Calculated properties

## Pt₃CuGa (space group C2/c, #15)
DFT-r2SCAN results
electronic density of states N(EF) with SO coupling: 0.44 per eV per atom

## Hf2CrPt9 (space group P4/mmm)
DFT-r2SCAN results
density of states at the Fermi level: 0.67 per eV per atom

## TaCoIrAl (space group F-43m)
DFT-r2SCAN results
average partial charge on tantalum by Bader partitioning: 1.39 e
average partial charge on cobalt by Bader partitioning: -0.43 e
average partial charge on iridium by Bader partitioning: -2.90 e
average partial charge on aluminum by Bader partitioning: 1.93 e

## CaV₂O₄ (space group P1, #1)
r2SCAN+U results
E_hull: 107 meV per atom
density: 4.04 g/cc